Calculations on In3Al2P2As3 [Imm2] with r2SCAN+D3(BJ) yield a computed widest gap near the Fermi level of 1.171 eV and a computed gap between filled and empty levels of 1.171 eV.
Calculations on a neutral vacancy on the sulfur sublattice (V_S) (next to 2 Cd and 2 Zn) in CdZn₃STe₃ [Pm] (cell size N_atoms = 32) with r2SCAN yield a mean outward shift of the defect site's first shell of neighbours of -0.258 Å and a largest shift of a host atom of 0.584 Å.